DFT results

In$_6$GaNAs$_6$ [No. 160] by r²SCAN => density of states within about 0.4 eV of the Fermi level 0.089 states/eV per atom